| Formula | Symmetry | System | Method | Remark | Result | expt. |
|---|---|---|---|---|---|---|
| Cs2BeO2 (cesium beryllium oxide) | #12 | (010) slab, film thickness 8.8 Å | HSE06 hybrid DFT | - | VBM depth below vacuum 3.74 eV | - |
| Fe2Co2Al intermetallic | #166 | (0001) slab, film thickness 12.4 Å | DFT (PBEsol) | - | surface energy 2.80 J/m² | - |
| Ca3Pt4Si2 (calcium platinum silicide) | #12 | - | r2SCAN+rVV10 | - | DOS within ~0.4 eV of EF 0.453 states/eV per atom | - |
| TaRbCs2S2Se2 | #42 | - | r2SCAN meta-GGA | - | mass per unit volume 4.104 g/cm^3; mean NN distance 2.753 Å; a 10.85 Å; b lattice parameter 13.34 Å; c-axis length 8.441 Å; Rb–neighbour distance averaged over the 6 closest atoms 3.593 Å | - |
| Ti11Ca6SbO24 | #8 | - | r2SCAN+D3(BJ)-ATM | - | DOS within ~0.4 eV of EF 0.382 states/eV per atom | - |
| AlIn3P2As2 | #156 | Si substituting for As (next to 4 In), 1 in every 8 substituted | r2SCAN meta-GGA | - | a 4.138 Å; c-axis length 13.78 Å; doped-site bond distance d_avg, averaged over the 4 nearest neighbours 2.547 Å; relative change in volume per atom -0.408 % | - |
| Zr2NiAl8 | P4/mmm | neutral Zr vacancy, 33-atom cell, from the pure elements | DFT (PBEsol) | - | E_f 1.96 eV | - |
| SrLaPd2As2 (strontium lanthanum palladium arsenide) | #44 | - | vdW-DF | - | DOS within ~0.4 eV of EF 0.365 states/eV per atom | - |
| InGaCl6 | - | sheet | HSE06 hybrid DFT | - | theoretical bandgap 5.46 eV | - |
| Mg3ZnO4 | Imm2 | - | HSE06 hybrid DFT | - | a 3.479 Å; b lattice parameter 8.478 Å; c-axis length 6.014 Å; mass per unit volume 3.787 g/cm^3; mean NN distance 2.004 Å; shortest interatomic contact 1.996 Å | - |
| Ba2VPO7 | Cm | neutral H interstitial, 33-atom cell | DFT (PBEsol) | doubtful | theoretical widest gap in the density of states around EF 2.760 eV | - |
| Li6S2Se | #139 | (101) slab, film thickness 15.8 Å | HSE06 hybrid DFT | - | VBM depth below vacuum 5.67 eV | - |
| In3AsS3 | #1 | - | HSE06 hybrid DFT | - | theoretical widest gap in the density of states around EF 1.177 eV; theoretical occupied-unoccupied gap 1.177 eV | - |
| Co3GaAl2 intermetallic | #123 | (110) slab, film thickness 8.0 Å | DFT (PBEsol) | - | mean NN distance 2.410 Å; geometric slab thickness excluding atomic radii 6.445 Å; shortest interatomic contact 2.365 Å | - |
| AgHg2InSe4 (silver mercury indium selenide) | #121 | neutral Se self-interstitial, 32 atoms per supercell, pure elements as reference | DFT (PBEsol) | - | E_f 1.19 eV | - |
| CaFeIrP2 (calcium iron iridium phosphide) | #119 | Sb substituting for P, 1 in every 10 substituted | r2SCAN meta-GGA | doubtful: the cells may differ in a second way, such as a distortion that only some of them made, so their differences needn't come from the stated change | a 3.894 Å; c-axis length 11.03 Å; doped-site bond distance d_avg, averaged over the 5 nearest neighbours 2.628 Å; relative change in volume per atom 10.88 % | - |
| ZrFeSb (zirconium iron antimonide) | #186 | (10-10) slab, film thickness 11.2 Å | DFT-LDA | - | DOS within ~0.2 eV of EF 0.955 states/eV per atom; spin polarization near EF -55.34 %; maximum local spin moment 2.755 μ_B | - |
| LaAsP | #14 | (001) slab, film thickness 10.1 Å | HLE17 | - | VBM depth below vacuum 4.42 eV | - |
| orthorhombic GaLuO3 | - | (100) slab, film thickness 5.5 Å | HISS | - | VBM depth below vacuum 7.39 eV | - |
| Fe5Co intermetallic | #10 | - | r2SCAN meta-GGA | - | volume 11.5 Å^3/atom | - |
| VCrFeSi (vanadium chromium iron silicide) | #216 | (110) slab, film thickness 8.0 Å | DFT (PBEsol) | - | magnetic moment 0.45 μB/atom | - |
| CsH (cesium hydride) | #194 | (10-10) slab, film thickness 7.4 Å | DFT-LDA | - | CBM depth below vacuum 0.66 eV | - |
| KTaO3 (potassium tantalum oxide) | #148 | - | B3LYP | - | theoretical widest gap in the density of states around EF 6.430 eV; theoretical occupied-unoccupied gap 6.430 eV | KTaO3 (perovskite, Pm-3m): band gap = 3.5 eV (approximate) |
| Y3Sc7 intermetallic | #12 | (110) slab, film thickness 9.0 Å | DFT-LDA | - | work function φ 3.12 eV | - |